DFT results

At the DFT-PBEsol level, the (11-20) surface of WCr3Al2C2 (space group P3m1) (5.7 Å film) shows a surface energy of 2.89 J/m². According to DFT-r2SCAN, a (100)-oriented N5Sn2Ti3 surface (space group No. 12) (10.0-Å-thick slab) (remark: doubtful: it includes the strain energy of another functional's geometry) has a surface energy of -0.79 J/m². At the PET-OMAD-S (machine-learned potential) level, a (010)-oriented GeLa6Se5 surface (space group No. 12) (12.8-Å-thick slab) shows a surface energy of 0.69 J/m². According to DFT-HSE06, a (100)-oriented AgMo5 surface (space group No. 12) (7.7-Å-thick slab) (remark: doubtful: it includes the strain energy of another functional's geometry) has a surface energy of 2.73 J/m².